formula	space group	system	theory	remark	result
MgTa2N3 (magnesium tantalum nitride)	Immm, #71	-	r²SCAN	-	bulk modulus 293 GPa
NaBa3IrO6 (sodium barium iridium oxide)	R-3c, #167	-	r²SCAN	-	largest atomic moment 0.82 μB; magnetisation 0.00 T
ThAl4Si2 (thorium aluminum silicide)	Cmmm, #65	-	r2SCAN+rVV10	-	net moment 0.0 μB/atom
KHo(CO3)2	C2/c, #15	-	r²SCAN	-	energy of formation -2.3 eV/atom
Pr3GeCl3	I4132, #214	(110) surface	r²SCAN	-	adsorption energy of whole CH4 in r2SCAN -0.25 eV
HfMoAl intermetallic	Amm2, #38	-	r²SCAN	-	elongation of the equilibrium shape 1.03; flatness of the equilibrium shape 1.034; mean surface energy of the equilibrium shape 2.28 J/m²; formation energy of a 5 nm particle -0.046 eV per atom; sphericity of the equilibrium shape 0.98
La2MgAl7	P-4m2	-	r2SCAN+rVV10	-	energy of formation -0.4 eV/atom
Zr3AuS (zirconium gold sulfide)	Cmcm, #63	-	r2SCAN+rVV10	-	shear modulus 46 GPa; Young's modulus 123 GPa
AlV3O9 (aluminum vanadium oxide)	C2/c, #15	(100) surface	PET-MAD, on structures that it relaxed and DFT didn't	on (100), C next to Al, H to O	energy of CH4's fragments side by side by a learned potential, which relaxed the structures -0.40 eV
KOCN	Ima2, #46	-	r²SCAN	-	volume 16 Å³/atom
chalcopyrite AgAlTe2	-	-	r²SCAN	-	density 5.27 g/cm³; energy above competing phases -49 meV/atom; cohesive energy 3.19 eV/atom
Ti3CSe	Cmcm, #63	(010) surface	r²SCAN	on the first side of (010), with the saddle 0.35 eV below the gas	barrier to splitting gaseous H2 in r2SCAN 0 eV